Computed values

Task: estimate the r²SCAN result for CuGe$_{2}$As$_{3}$ (space group Cc).
Answer: magnetization M 0.0 μB/atom

Task: estimate the r²SCAN result for CaP$_{2}$ (space group Pna2$_{1}$).
Answer: density ρ 2.25 g/cc, E$_{compound}$ − E$_{competing}$ phases 163 meV per atom and E$_{coh}$ 3.74 eV per atom

Task: estimate the BEEF-vdW result for Pt3Si (space group C2/m) (compare: mixture).
Answer: energy of formation ΔE$_{f}$ at the BEEF-vdW level -0.492 eV per atom, σ(ΔE$_{f}$) over the BEEF-vdW ensemble 0.092 eV per atom, ensemble error estimate for the energy with respect to the mixture of competing phases 42 meV per atom and fraction of the ensemble in which it is lower in energy than the mixture of competing phases 25 %
Experiment gives Pt3Si (phase not stated) a formation enthalpy of -211 kJ/mol (298 K).

Q: What does r²SCAN give for CaCTeO$_{5}$ (space group Pbca)?
A: The G is 33 GPa and the Young modulus is 83 GPa.

Q: What does PBEsol+DMFT at 600 K, paramagnetic give for Ba$_{3}$Mn$_{2}$RuO$_{9}$ (space group C2/m) (double counting: following, bands: pbesol, kelvin: 600)?
A: The E$_{g}$ (DMFT, paramagnetic) is 0.0 eV, the DMFT long-time local moment along one axis in the paramagnetic state, maximum over sites is 3.04 μB and the maximum DMFT instantaneous local moment √⟨m_z²⟩ is 3.24 μB.

Q: What does PBEsol+DMFT at 600 K with a fixed double counting, paramagnetic give for Rh2FeGa (space group Fm-3m)?
A: The gap in the paramagnetic DMFT spectral function is 0.0 eV, the maximum DMFT instantaneous local moment √⟨m_z²⟩ is 3.13 μB and the DMFT long-time local moment along one axis in the paramagnetic state, maximum over sites is 3.00 μB.

Q: What does PET-MAD give for BaMg$_{2}$S$_{3}$ (space group Immm) (temperature: 1200)?
A: The difference between the highest and lowest coefficients of linear thermal expansion along the lattice axes over 300–1200 K, from molecular dynamics with a universal machine-learning interatomic potential is 21.8 ppm/K.

Task: estimate the DD-RSH-CAM with spin-orbit coupling result for α-rubidium azide (space group I4/mcm).
Answer: computed E$_{g}$^dir − E$_{g}$ (DD-RSH-CAM) 0.00 eV